Calculated properties

clean (-111)-oriented slab of monoclinic HfO2, reaction Hf* + ZrCl4(g) → [1 Zr in Hf's place]* + HfCl4(g) at a top Hf atom (originally bonded to 6 O), in-plane supercell area: 1.31 nm2 by r2SCAN+rVV10 (remark: not checked against measurements) → reaction energy of the conversion 0.02 eV
clean β-Ga2O3(010) surface, reaction Ga* + B(CH3)3(g) → [1 B in Ga's place]* + Ga(CH3)3(g) at a top Ga atom (originally bonded to 3 O), in-plane supercell area: 1.37 nm2 by HSE06-D3(BJ)//r2SCAN+rVV10 (remark: not checked against measurements; the surface is metastable, as it has a lower form) → reaction energy of the conversion -0.91 eV